Simulation summary

Al4Sb3As (P-43m), interstitial H, an ordered alloy / r2SCAN+rVV10 / Bader charge of the H atom in charge state +1 -0.41 e / Bader charge of the H atom in charge state -1 -0.84 e